DFT results

According to ωB97M-V//ωB97X-D3(BJ), the gas-phase dissociative electron attachment e⁻ + Al(C5Me5)Me2 → Al(C5Me5)Me⁻ (rearranged) + CH3 (remark: not checked against measurements) has a thermochemical threshold energy at 0 K of 2.47 eV.
According to ωB97M-V//ωB97X-D3(BJ), the gas-phase dissociative electron attachment e⁻ + HfMeF → HfF + CH3⁻ (remark: not checked against measurements; the spin-orbit correction may lower a closed shell slightly too much) has a thermochemical threshold energy at 0 K of 2.86 eV.
According to r2SCAN-D4//ωB97X-D3(BJ), the gas-phase ion-pair formation e⁻ + AlCl3(OH2) → AlCl3⁻ + H2O⁺ + e⁻ (remark: not checked against measurements) has a thermochemical threshold energy at 0 K of 12.03 eV.
At the ωB97M-V//ωB97X-D3(BJ) level, the gas-phase dissociative ionization e⁻ + GaMe2(dmp) → GaMe(dmp) + CH3⁺ + 2 e⁻ (dmp: 3-dimethylaminopropyl) (remark: not checked against measurements) shows a thermochemical threshold energy at 0 K of 13.08 eV.